According to r²SCAN, tetragonal Ga₂Ni₉Ti (P4/mmm) has a reflectance (λ = 450 nm) of 61 %, a reflectance (λ = 550 nm) of 64 %, a reflectance (λ = 633 nm) of 70 % and a reflectance (λ = 650 nm) of 71 %.